We ran optB88-vdW on PdZr2 [No. 69] and found that its density of states within about 0.4 eV of the Fermi energy is 0.736 states/eV per atom.
We ran BEEF-vdW on AlCuCr [No. 129] and found that its density of states within about 0.4 eV of the Fermi energy is 0.486 states/eV per atom.
We ran HSE06 on TlBi [P4/mmm] and found that its density of states within about 0.4 eV of the Fermi energy is 0.413 states/eV per atom.
When MnAuRhTa [No. 119] is calculated with LDA, the density of states within about 0.4 eV of the Fermi energy is 0.721 states/eV per atom and the maximum site-projected spin moment is 2.547 μB.
We ran PBEsol on ZrTiGeSi3 [C2] and found that its density of states within about 0.4 eV of the Fermi energy is 0.358 states/eV per atom and its maximum zone-centre vibrational frequency of the computational cell is 399.0 cm-1.
When ordered ZrTe0.25Se0.75 [No. 107] is calculated with HSE06+D3(BJ), the density of states within about 0.4 eV of the Fermi energy is 0.416 states/eV per atom, the maximum zone-centre vibrational frequency of the computational cell is 259.0 cm-1 and the excess enthalpy over a mechanical mixture of P4/nmm ZrTe and P4/nmm ZrSe is 27.60 meV/atom.
We ran LDA on GaCo2Ti [No. 139] and found that its density of states within about 0.4 eV of the Fermi energy is 0.720 states/eV per atom, its electron spin polarization in an energy window around EF is 20.27 % and its maximum site-projected spin moment is 0.463 μB.
We ran PBEsol on BiYGd [No. 139] and found that its density of states within about 0.4 eV of the Fermi energy is 1.145 states/eV per atom, its electron spin polarization in an energy window around EF is -20.79 %, its maximum zone-centre vibrational frequency of the computational cell is 143.1 cm-1 and its maximum site-projected spin moment is 7.409 μB.
We ran PBEsol on TiTa2CN2 [No. 40] and found that its density of states within about 0.4 eV of the Fermi energy is 0.399 states/eV per atom, its Voigt–Reuss–Hill shear modulus is 130.4 GPa, its Hill-averaged Young's modulus is 338.7 GPa, its νH is 0.299, its polycrystalline longitudinal sound velocity is 6.364 km s⁻¹ and its polycrystalline transverse sound velocity is 3.409 km s⁻¹.
We ran LDA on SrCu2Ga [C2/m] (remark: doubtful) and found that its density of states within about 0.4 eV of the Fermi energy is 0.526 states/eV per atom.
When TaV [Pm-3m] (1 + 1 superlattice) is calculated with r2SCAN+SOC, the density of states within about 0.4 eV of the Fermi energy is 1.559 states/eV per atom, the intraband plasma frequency ωp (isotropic average) is 7.952 eV and the directionally averaged resistivity–mean free path product is 3.981 10⁻¹⁶ Ω m².
When TaSrP2O8 [No. 12] ((001) in-plane biaxial strain of +2%) is calculated with PBEsol, the density of states within about 0.4 eV of the Fermi energy is 0.398 states/eV per atom, the energy difference ΔE with respect to the unstrained lattice is 2.899 meV/atom and the average in-plane stress (tensile positive) is 1.756 GPa.